glassy In2O3–Al2O3 (60 mol% In2O3, 40 mol% Al2O3); r2SCAN+rVV10 (remark: a learned potential made the glass; this method failed its lab check; its conductivities tend to be low); thermal conductivity at 300 K from Allen-Feldman theory: 0.789 W/(m K); thermal diffusivity α at 300 K: 0.323 mm²/s
glassy Al2O3–HfO2–SiO2 (61.3 mol% Al2O3, 24.2 mol% HfO2, 14.5 mol% SiO2); r2SCAN+rVV10 (remark: a learned potential made the glass; this method failed its lab check; its conductivities tend to be low); thermal conductivity at 300 K from Allen-Feldman theory: 1.14 W/(m K); thermal diffusivity α at 300 K: 0.470 mm²/s